{"compound": "ZnO", "system": "Cu-vacancy pair (Cu_{Zn}–V_{Zn}), charge -1, spin 1, about Cs symmetry, nucleus: Zn with 4 O at 1.94 to 1.99 Å, 3.21 Å from the atom with the most spin, mean of 2 alike", "method": "PBEsol on HSE06 geometries", "eQV_zz/h (⁶⁷Zn) [MHz]": 7.57, "Voronoi spin population of the atom [electrons]": 0.015}
{"compound": "InGaZnO4", "space_group": "P2/m, no. 10", "system": "F interstitial defect (F_{i}), Ga and Zn ordered in rows, charge +2, spin 3/2, about Cs symmetry, nucleus: Zn with 5 O at 1.95 to 2.24 Å, 4.98 Å from the atom with the most spin, mean of 2 alike", "method": "r²SCAN on HSE06 geometries", "eQV_zz/h (⁶⁷Zn) [MHz]": -5.92, "Voronoi spin population of the atom [electrons]": 0.016}